Task: estimate the rev-vdW-DF2 result for Si<sub>2</sub>H<sub>6</sub> on Si-terminated C54 TiSi<sub>2</sub>(111) with 15.4 preadsorbed F atoms per nm² (periodic surface cell of 1.36 square nanometres) (remark: the surface itself rearranges; the layer rearranges into a lower form than its reference; it may split as it lands; the layer has a lower arrangement that the search missed; may include a further rebuilding of the surface).
Answer: longest Si-H bond length within the adsorbate 1.50 Å and Si-Si bond length within the adsorbate 2.35 Å